Within r2SCAN meta-GGA, Ga8In2Co9 in I4/mmm is found to have a magnetization M of 0.02 μ_B/atom.